Computed values

According to PBEsol, a neutral Ni vacancy (site 2 of 2) in delta-NbNi3 (supercell size: 32 atoms, chemical potential limit: Ni-rich) has an E_f of 2.0 eV.
At the PBE0@PBE level, the (110) face of rock-salt barium sulfide (9.1-Å-thick slab) shows an electron affinity (EA) of 1.1 eV. Experimentally, BaS (cubic, Fm-3m) has an electron affinity of 0.84 eV (800 K).
At the PBEsol level, the (100) surface of Pt2GeSi (Pmn21) (3.7 Å film) (remark: doubtful: it includes the strain energy of another functional's geometry) shows a surface formation energy of 1.2 J/m².
According to PBEsol, Al3InO6 (Pc) has an average electron effective mass of 0.32 m₀.